First-principles data

Compound  Symmetry  Case  Functional  Remark  Additional thermal resistivity at room temperature [m K/kW]
β-Si₃N₄  P6₃/m, hexagonal  Mn_Si, q = -2, S = 5/2, n_def = 1×10²⁰ cm⁻³, without phonon–carrier scattering, orientational average  r²SCAN + T-matrix and Boltzmann transport  this method missed its lab check on dopants that give free carriers; the defect's scattering is probably a little low; leaves out scattering by the defect's spin or reorientation; may not be converged in the phonon mesh; this method makes the pure crystal's conductivity far too high  8.7